crystal & method & remark & saddle-point energy with the helper on the nitride surface [eV] & E_TS (additive-assisted, on oxide) [eV] \\
\hline
HF with formic acid, 235 °C, 3000 Pa & B3LYP-D3(BJ) & the pressure is the additive's, beside 1,000 Pa of HF & -0.34 & 0.23 \\